First-principles data

At the r2SCAN ΔSCF on r2SCAN+rVV10 geometries level, a surface Al atom (bonded to 3 O, and to F of the adsorbate; 0.3 Å above the adsorbate-free surface's top heavy atom; one of 3 alike) beside intact adsorbed TiF4 on clean (0001)-oriented α-Al2O3 surface (surface coverage 0.73 nm⁻²) (remark: its lab check passed, but had no case like this; partly dissociated, with a bond stretched by over 18%) shows an Al 2p3/2 core-level shift with respect to the substrate line of 0.45 eV, an initial-state contribution to the Al 2p3/2 core-level shift relative to the substrate peak of -0.03 eV and a final-state component of the Al 2p3/2 CLS (referenced to the substrate line) of 0.48 eV.
According to PBEsol ΔSCF on r2SCAN+rVV10 geometries, a surface Al atom (bonded to 3 N, and to N of the adsorbate; 0.1 Å above the adsorbate-free surface's top heavy atom) beside intact adsorbed SiMe3(NHSiMe3) on bare AlN(10-10) (coverage 0.59 per nm²) (remark: its lab check passed, but had no case like this; at best metastable, as a reacted form is lower) has an Al 2p3/2 core-level shift with respect to the substrate line of 0.41 eV.